DFT results

[PBE+D3(BJ)] Bi3Te2Se [No. 156], point defect Cl_Se (site 1 of 2), 1/6 substitution (remark: doubtful): net magnetic moment of the simulation cell (spin only) = 0.311 Bohr magnetons, largest on-site spin moment = 0.037 Bohr magnetons
[PBE] S phase (MgCuAl2), point defect Cd_Al, 1/16 substitution (remark: doubtful: it includes the strain energy of another functional's geometry): substitutional energy = 0.5 eV